Calculated properties

Formula	System	Method	Remark	Result
Rh(cyclo[CCH2CH2CHCHCH2CH2CH])* on Rh(211)	-	optB88-vdW//rev-vdW-DF2	the same calculation in rev-vdW-DF2 missed its lab check	formation energy with Rh(s), CH4(g) and H2(g) as reference states 6.00 eV
NH2 on EtCp-precovered Ru(0001) (1.3 EtCp/nm²)	lateral cell area: 1.59 nm²	optB88-vdW//rev-vdW-DF2	the same calculation in rev-vdW-DF2 missed its lab check on clean surfaces	reaction energy of formation from gaseous NH3 and gaseous H2 -0.63 eV
Al(CH3CH(CH2)CH3)3F/IrAl(110) (Al/Ir termination)	-	rev-vdW-DF2	this method missed its lab check; a bond is so stretched that an adsorbate may be little more than its pieces	formation energy w.r.t. Al(s) + CH4(g) + HF(g) + H2(g) 4.67 eV
V_Si near the fully strained Si0.75Ge0.25/Si(001) heterointerface	3.4 Å into the Si0.75Ge0.25 from interface 1, at a site bonded to 4 Si, Fermi level at the VBM of Si0.75Ge0.25, against Si	HISS	one site in one model; not checked against measurements	formation energy of the defect with charge q = +2 4.64 eV; formation energy of the defect with charge q = +1 4.47 eV; formation energy of the defect with charge q = -2 5.74 eV
Cl interstitial in amorphous Ga-Zn-O (Ga:Zn = 2:1)	at a site hosting a chloride anion at q = -1, Cl coordinated to two Zn (2.32 Å, 2.73 Å), E_F = E_C, ½Cl2 reference	HISS	a learned potential made the glass; not checked against measurements; one site in one model	formation energy at charge -1 -1.97 eV
fluorine substituting for oxygen in amorphous indium zinc oxide with In:Zn = 2:1	E_F at CBM, vs. ½F2 and ½O2, original O-site coordination: 1 Zn (1.98 Å) + 3 In (2.12, 2.12, 2.59 Å)	HISS	a learned potential made the glass; not checked against measurements; one site in one model	formation energy at charge +1 -1.31 eV
C2(ads) on TiSi(210) (Si-term., b < c < a)	-	r²SCAN+rVV10//rev-vdW-DF2	the same calculation in rev-vdW-DF2 missed its lab check	reaction energy of formation from gaseous CH4 and gaseous H2 3.87 eV
CH adsorbed on Co/Si-terminated CoSi(100) precovered with 16.2 Si per nm²	1.17 nm² cell	r²SCAN+rVV10//rev-vdW-DF2	the same calculation in rev-vdW-DF2 missed its lab check on clean surfaces; the surface itself rearranges; the layer rearranges into a lower form than its reference; the layer is metastable; the slab's lower magnetic state isn't used	reaction energy of formation from gaseous CH4 and gaseous H2 -0.10 eV; weakening of adsorption relative to the clean surface (positive if weaker) -1.34 eV
Ir(211) with adsorbed CH3CHCHC	-	RPBE//rev-vdW-DF2	the same calculation in rev-vdW-DF2 missed its lab check	reaction energy of formation from gaseous CH4 and gaseous H2 3.88 eV
F occupying the oxygen site in amorphous 1:3:6 In-Ga-Zn oxide	nearest neighbors of the original O atom: Ga (1.85 Å), Zn (1.96 Å), Zn (2.05 Å), In (2.63 Å), E_F = E_C, vs. ½F2 and ½O2	HSE06 (relaxed in HSE06)	a learned potential made the glass; not checked against measurements; one site in one model	formation energy at charge +1 -0.43 eV; formation energy at charge -1 0.34 eV
CH3CCH3 on (131)-oriented C54 TiSi2 with a mixed Si/Ti terminating layer (crystal axes chosen so that a < b < c)	-	r²SCAN+rVV10//rev-vdW-DF2	the same calculation in rev-vdW-DF2 missed its lab check	reaction energy of formation from gaseous CH4 and gaseous H2 1.81 eV
N occupying the oxygen site in amorphous 2:1:2 In-Ga-Zn oxide	O site with bonds to Ga (1.82, 1.85 Å) and Zn (1.98 Å) before defect formation, ε_F at the CBM, μ = ½E(N2) and ½E(O2)	HSE06 hybrid DFT	a learned potential made the glass; not checked against measurements, and a related check on crystals missed; one site in one model	formation energy at charge +1 5.28 eV; formation energy at charge -1 3.98 eV
missing N atom near the SiO2-on-Si3N4 interface	3.6 Å from interface 2 on the amorphous Si3N4 side, bonded to 3 Si atoms, E_F at the valence-band top of amorphous Si3N4, relative to molecular N2	HSE06 hybrid DFT	one site in one model; not checked against measurements	formation energy of the defect with charge q = 0 3.88 eV; formation energy of the defect with charge q = -1 6.80 eV; formation energy of the defect with charge q = -2 10.58 eV
F interstitial in amorphous In-Zn-O (In:Zn = 1:5)	fluoride site at q = -1, F–In bond lengths 2.13 and 2.38 Å, Fermi level at the CBM, referenced to ½F2	HSE06 hybrid DFT	a learned potential made the glass; not checked against measurements; one site in one model	formation energy at charge -1 -3.26 eV
SiClN(CH3)2 adsorbate on Mo5Si3(110), Si-terminated	-	RPBE//rev-vdW-DF2	the same calculation in rev-vdW-DF2 missed its lab check	E_form relative to CH4, NH3, SiH4, HCl and H2 gases 1.00 eV
Cl on O's site in amorphous In-Ga-Zn oxide (In:Ga:Zn = 4:1:1)	at an O site originally bonded to In at 2.12 Å, In at 2.15 Å, In at 2.17 Å, In at 2.20 Å, Fermi level at the conduction band minimum, against ½Cl2 and ½O2	r2SCAN meta-GGA	a learned potential made the glass; not checked against measurements; one site in one model	formation energy at charge +1 1.65 eV
Mo(110) with adsorbed C2	-	rev-vdW-DF2	this method missed its lab check	reaction energy of formation from gaseous CH4 and gaseous H2 1.60 eV
PF adsorbed on Si-terminated tetragonal MoSi2(112)	-	r²SCAN+rVV10//rev-vdW-DF2	the same calculation in rev-vdW-DF2 missed its lab check	energy of formation from HF(g), PH3(g) and H2(g) -1.01 eV
CH2C adsorbed on Si-terminated CoSi2(111)	-	optB88-vdW//rev-vdW-DF2	the same calculation in rev-vdW-DF2 missed its lab check	reaction energy of formation from gaseous CH4 and gaseous H2 2.76 eV
ring species cyclo[CCH2CHCHCHCHCHCH] adsorbed on Si-terminated PtSi(011), axes ordered b < a < c	-	r²SCAN+rVV10//rev-vdW-DF2	the same calculation in rev-vdW-DF2 missed its lab check	reaction energy of formation from gaseous CH4 and gaseous H2 8.83 eV
CH2C(O)O adsorbed on Cu(111)	-	RPBE//rev-vdW-DF2	the same calculation in rev-vdW-DF2 missed its lab check	energy of formation from CH4(g), H2O(g) and H2(g) 4.45 eV
CH2CH adsorbed on Si-terminated tetragonal WSi2(112)	-	optB88-vdW//rev-vdW-DF2	the same calculation in rev-vdW-DF2 missed its lab check	reaction energy of formation from gaseous CH4 and gaseous H2 1.64 eV
Al(CH3) adsorbed on the Al/Rh-terminated RhAl(110) surface	-	optB88-vdW//rev-vdW-DF2	the same calculation in rev-vdW-DF2 missed its lab check	formation energy with Al(s), CH4(g) and H2(g) as reference states -1.03 eV
Ti(HN(CH3)2)(NH) on N/Ti-terminated TiN(100)	-	RPBE//rev-vdW-DF2	the same calculation in rev-vdW-DF2 missed its lab check	formation energy w.r.t. Ti(s) + CH4(g) + NH3(g) + H2(g) 2.58 eV
F occupying the oxygen site in amorphous 2:1:1 In-Ga-Zn oxide	in place of an O atom that had three In neighbors at 2.02, 2.06 and 2.12 Å, Fermi level at the bottom of the conduction band, with 1/2 F2 and 1/2 O2 as references	r2SCAN meta-GGA	a learned potential made the glass; not checked against measurements; one site in one model; in a larger cell the conduction band may take its electrons; the ion has left its site, so it's more like an interstitial near a neutral vacancy	formation energy at charge -1 -0.04 eV
interstitial H near the interface of pseudomorphic Si0.5Ge0.5 on Si(001)	0.0 Å into the Si from interface 1, bonded to 1 Ge + 1 Si at charge +1, bonded to 1 Si at charge -1, Fermi level at the VBM of Si0.5Ge0.5, against H2 molecules	HSE06 hybrid DFT	one site in one model; not checked against measurements	formation energy of the defect with charge q = +1 1.36 eV; formation energy of the defect with charge q = 0 1.82 eV; formation energy of the defect with charge q = -1 1.80 eV
V_N defect in the interface region of Si3N4 on Si(111)	depth 5.1 Å from interface 2 into amorphous Si3N4, site bonded to 3 Si, E_F at VBM(Si), relative to gas-phase N2 molecules	HISS	one site in one model; not converged with the cell's size; not checked against measurements	formation energy of the defect with charge q = +1 1.61 eV; formation energy of the defect with charge q = 0 3.74 eV; formation energy of the defect with charge q = -1 4.42 eV
N occupying the oxygen site in amorphous 1:4:1 In-Ga-Zn oxide	in place of an O atom that had three Ga neighbors at 1.80, 1.81 and 2.03 Å, Fermi level at the bottom of the conduction band, with 1/2 N2 and 1/2 O2 as references	HISS	a learned potential made the glass; not checked against measurements, and a related check on crystals missed; one site in one model; includes a lasting rearrangement of the glass	formation energy at charge +1 5.80 eV
As vacancy near where Al2O3 meets the cation-terminated (001) face of In0.5Ga0.5As	1.9 Å into the In0.5Ga0.5As from interface 2, the lower cation-terminated (001) face of In0.5Ga0.5As against Al2O3, at a site bonded to 2 Ga + 2 In, Fermi level at the VBM of In0.5Ga0.5As, against grey As	HISS	one site in one model; the defect moves or rebonds away from this site; includes a wider rearrangement of the stack; not checked against measurements	formation energy of the defect with charge q = -3 6.61 eV
chlorine substituting for oxygen in amorphous indium zinc oxide with In:Zn = 1:2	in place of an O atom that was bonded to Zn at 1.95 and 2.03 Å and In at 2.12 and 2.51 Å, Fermi level at the bottom of the conduction band, with 1/2 Cl2 and 1/2 O2 as references	DD-PBE0	a learned potential made the glass; not checked against measurements; one site in one model; includes a lasting rearrangement of the glass	formation energy at charge -1 2.18 eV
Hf(CH3NCH2)(N(CH3)2) adsorbed on Si-terminated HfSi(210) (axes b < c < a)	-	r²SCAN+rVV10//rev-vdW-DF2	the same calculation in rev-vdW-DF2 missed its lab check	formation energy w.r.t. Hf(s) + CH4(g) + NH3(g) + H2(g) 1.93 eV
Ni(111) with adsorbed CCHCHCHC	-	r²SCAN+rVV10//rev-vdW-DF2	the same calculation in rev-vdW-DF2 missed its lab check	reaction energy of formation from gaseous CH4 and gaseous H2 5.95 eV